SnSi3O8 (space group C2/m), +1% biaxial strain in the (100) plane
functional: GLLB-SC
electron effective mass: 0.42 electron masses

GePb2 (space group Fm-3m, cubic)
functional: DFT (LDA)
elastic constant C44: 2.67 GPa
Poisson's ratio (Hill average): 0.456
longitudinal speed of sound in a polycrystal: 2.406 km/s
transverse speed of sound in a polycrystal: 0.686 km/s
elastic Debye temperature: 76.44 K